Computed values

| formula | space group | system | method | remark | result |
|---|---|---|---|---|---|
| *CH₃OH → *CH₃O + *H on (CH₃)₃CN*-precovered Mo(110), 2.9 (CH₃)₃CN* nm⁻² | - | slab cell with a surface area of 1.75 nm² | rev-vdW-DF2 | this method missed its lab check on clean surfaces' barriers; the clean surface's cell may differ in width | change in transition-state energy from the clean surface, with both energies relative to the gas 0.34 eV |
| diamond (carbon) | - | substitutional W atom (WC), W relaxes away from the ideal site, net defect charge +2, phonon scattering by carriers not included | PBEsol (partly with r2SCAN force constants) + T-matrix and Boltzmann transport | the same calculation in r2SCAN missed its lab check on dopants that give free carriers; from a small supercell, whose images affect the defect strongly | lattice contribution to the thermal conductivity at 300 K with 1 × 10¹⁷ defects per cm³ 2260 W m-1 K-1; phonon thermal conductivity at 300 K and a defect density of 1 × 10¹⁸ cm⁻³ 2020 W m-1 K-1; κph (T = 300 K, n_def = 1 × 10¹⁹ cm⁻³) 1190 W m-1 K-1; lattice thermal conductivity κL (300 K, 1e20 defects/cm³) 327 W m-1 K-1 |
| (101) face of alpha-cristobalite (SiO₂) bearing 4.9 NH₂ groups per square nanometer | - | O atom (in C4H10AlO; bonded to C and Al; accepting an H bond from N) of the adsorbed product of the step N-H* + AlMe2(OiPr) → N-AlMe(OiPr)* + CH4, adsorbed at an areal density of 0.61/nm² | HSE06 ΔSCF on r2SCAN+rVV10 geometries | not checked against measurements; one of several forms of this termination; the surface is metastable, as it has a lower form; the product may have lower forms | ΔEB(O 1s) relative to gas-phase Al(CH3)2(OiPr) (O bonded to C and Al) -1.74 eV |
| wurtzite ZnO | P63mc | vacancy of O next to a vacancy of Zn, net spin 1 μB at charge +1 and 0 μB at charge 0 | DD-r2SCAN | such values missed their lab check | E(q = +1, Req of q = 0) − E(q = +1, Req of q = +1) 0.74 eV; HR factor, q = +1, starting at the q = 0 geometry 24; effective phonon frequency ħΩ for charge state +1 in the +1/0 configuration coordinate diagram 25 meV; E(q = 0, Req of q = +1) − E(q = 0, Req of q = 0) 0.98 eV; HR factor, q = 0, starting at the q = +1 geometry 28; effective phonon frequency ħΩ for charge state 0 in the +1/0 configuration coordinate diagram 31 meV |
| HCl-modified (0.9 nm⁻²) reconstructed a-Al₂O₃ surface with OH | - | recoil ejection of AlCl from the surface, kick along the outward normal to the group fragment of 1 Al and 1 Cl as a whole, which has 4 Al-O bonds to the surface and whose Al lies 2.50 Å below the highest atom, 1.11 nm² cell at 0 K, one trajectory after a recoil of 20.39 eV | r2SCAN molecular dynamics | a learned potential made the glass | increase in potential energy at t = 65.42 fs 13.99 eV; increase in potential energy at t = 80.42 fs 14.79 eV; increase in potential energy at t = 93.92 fs 15.23 eV |
| zero-bias junction of FE Hf₀.₅Zr₀.₅O₂(001) (Pca2_1) with Ti-terminated TiN(111) on both sides | - | 8 cation planes thick, ordered alloy, rock-salt TiN strained to fit the film, abrupt single-domain model, polarization counted from cubic fluorite, with Ru in place of the metal of the electrode's first plane at its top interface, at the bottom electrode | TASK on r2SCAN+rVV10 geometries | the same calculation in r2SCAN+rVV10 missed its lab check; includes any change in the interface's bonding | change in electron Schottky barrier height on polarization reversal (P away from minus toward the electrode) 0.94 eV |
| Pt (platinum) | Fm3̄m, no. 225 | Ar hopping between interstitial positions, Ar_Pt at rest (Pt ejected), p(Ar) = 1 bar, infinite dilution, compound formation suppressed | PBEsol + harmonic transition-state theory on rescaled r2SCAN geometries and vibrations | not checked against measurements; run without spin, though r2SCAN would give the crystal moments; the small cell strains the interstitial, raising its energy; the small cell strains the saddle, raising its energy; the barrier differs much at the rougher settings that chose the path; reaching this path from the most stable site may cost more | log10 permeability in atoms/(m·s) at 100 °C -141.8; log10 permeability in atoms/(m·s) at 400 °C -71.6; log10 permeability in atoms/(m·s) at 800 °C -39.1 |
| InGaZnO4 | P2/m | Al on Zn's site next to interstitial O, with its cations ordered, net spin 0 μB at charge +1 and 1 μB at charge 0, in a metastable form at charge +1 | r2SCAN | a lower electronic state was found; one charge is never the lowest (negative U); one vibration describes it poorly; from an extrapolated curve; such barriers missed their lab check, and real ones can be far lower | classical activation energy for electron capture at charge +1, from the CC diagram 0.45 eV |